- Mo₃RuIrPt [Amm2], at p = 16 GPa: r2SCAN mean atomic volume 14 Å^3/atom
- HfVW₂O₁₀ [Cm]: r2SCAN unit cell dimension a 7.701 Å, length of lattice vector b 7.577 Å, unit-cell parameter c 6.617 Å, ρ 6.737 g cm⁻³, average nearest-neighbor distance ⟨dNN⟩ 1.857 Å, interaxial angle β in the conventional cell 104.8 deg
- GeIn₄STe₆ [P3̄m1], biaxial ε∥ = -3%, (0001) plane: MS0 density of electronic states g(E) within roughly 0.4 eV on either side of the Fermi level 0.304 states/eV per atom
- IrAuS₄ [P2/m], biaxial ε∥ = +1.5%, (001) plane: HSE06 unit cell dimension a 4.602 Å, length of lattice vector b 3.604 Å, unit-cell parameter c 6.989 Å, ρ 7.413 g cm⁻³, average nearest-neighbor distance ⟨dNN⟩ 2.284 Å, shortest Ir–neighbor distance in the first coordination shell 2.361 Å
- Mn₅FeC₂ [Pmn2₁], at p = 2 GPa: LAK density of electronic states g(E) within roughly 0.4 eV on either side of the Fermi level 1.089 states/eV per atom
- WTa₅Al₂ [P4̄m2]: r2SCAN+D3(BJ) computed VBM–CBM gap 0.0 eV
- Ge3Si2C [P3m1], at 4 GPa: GFN1-xTB (tight binding) density of electronic states g(E) within roughly 0.4 eV on either side of the Fermi level 0.193 states/eV per atom
- Ta2RuGe2 [P4/mbm], on the lattice of Hf2RuGe2: HSE12 density of electronic states g(E) within roughly 0.2 eV on either side of the Fermi level 0.195 states/eV per atom
- HgAlNO [Pmma]: PBEsol computed minimum direct band gap 1.933 eV
- Ca₂MgTe₃ [Immm]: LDA formation energy per atom -1.5 eV/atom
- PbTi₂HfO₆ [Fm3̄m], at p = 8 GPa: r2SCAN spin polarization P close to the Fermi level 52.02 %
- ordered Mg₀.₅Zn₀.₅VO₃ [Amm2], ++− spin pattern: GAM net magnetization 0.1 μ_B/atom
- ordered Hf₀.₇₅Zr₀.₂₅O₂ [I4̄2m], +2% biaxial strain in (001), no Poisson relaxation: r2SCAN average nearest-neighbor distance ⟨dNN⟩ 2.078 Å, shortest Zr–neighbor distance in the first coordination shell 2.092 Å, maximum distance from Zr to its first-shell neighbors 2.092 Å
- post-aragonite CaCO₃ [Pmmn], at p = 6 GPa: LDA computed minimum direct band gap 4.313 eV
- CaCoF5 [C2/m], -1% biaxial strain in the (001) plane: PBEsol+DMFT largest persistent d-electron local moment in the paramagnet 3.799 Bohr magnetons, max. d-shell μ_inst 3.822 Bohr magnetons
- CsNa2Sb [Fm-3m]: OFR2 electron band mass 0.30 m_0
- Ba₉Te₂SeC₉ [P6̄2m]: PBEsol computed minimum direct band gap 0.882 eV
- ordered Cd₀.₅Zn₀.₅Pd [Fm3̄m]: HSEsol density of electronic states g(E) within roughly 0.2 eV on either side of the Fermi level 0.324 states/eV per atom, average Fermi velocity 9.806 10⁵ m/s, second-order elastic constant C11 128.8 GPa, second-order elastic constant C12 155.0 GPa, second-order elastic constant C44 61.61 GPa
- ZnGeSe [P3m1]: PBEsol (remark: without LO-TO splitting) ω_max(Γ) 182 1/cm
- Ta2V2C3 [R3m]: r2SCAN mean atomic volume 11 Å^3/atom
- Ca₄SnTe₅ [I4/mmm], at p = 1.5 GPa: r2SCAN mean atomic volume 32 Å^3/atom
- Ca₂AsI [P3m1], +1.12% shear, axes [0001] and [11̄00]: HSE06@PBE computed VBM–CBM gap 2.8 eV
- YPtAlGe [Cmcm], biaxial ε∥ = -3%, (001) plane: r2SCAN density of electronic states g(E) within roughly 0.2 eV on either side of the Fermi level 0.409 states/eV per atom
- Sc₄PdPt₂Ga [R3̄m], uniaxial [0001] strain of -1.5%: PBEsol density of electronic states g(E) within roughly 0.2 eV on either side of the Fermi level 0.615 states/eV per atom, strain-induced change in total energy 2.088 meV/atom, uniaxial stress σ (positive in tension) -2.472 GPa
- NbMoRuNi [F-43m]: vdW-DF3-opt1 mean atomic volume 14 Å^3/atom
- InSn₂ [I4/mmm]: r2SCAN mean atomic volume 27 Å^3/atom
- ScPt₅Sb [P4/mmm], at p = 4.5 GPa: optB88-vdW density of electronic states g(E) within roughly 0.2 eV on either side of the Fermi level 0.164 states/eV per atom
- La₂PdAl [P4/mmm]: PBEsol+DMFT largest persistent d-electron local moment in the paramagnet 0.022 Bohr magnetons, max. d-shell μ_inst 0.756 Bohr magnetons, m*/m_band 1.007
- PdAg₂O [Cmcm]: HSE06 computed VBM–CBM gap 0.0 eV
- ordered Hg₀.₅Zn₀.₅S₀.₅Se₀.₅ [R3m], biaxial ε∥ = -3%, (0001) plane: PBE0 computed VBM–CBM gap 1.3 eV
- Bi₄As₂Se₃ [P3̄m1], uniaxial [11̄00] strain of -1.5%: r2SCANh computed VBM–CBM gap 0.9 eV
- ordered In₀.₂₅Al₀.₇₅P [Amm2], in the GaAl₃P₄ lattice: GLLB-SC electron band mass 0.34 m_0